DFT results

KBiO2 (C2/c)
functional: r²SCAN
ε_s: 12.5

LiPdGa (F-43m)
functional: r²SCAN
crystallographic density D_x: 5.98 g/cm³
ΔE vs. competing phases: 240 meV per atom
cohesive energy: 3.22 eV/atom
N(E_F): 0.37 per eV per atom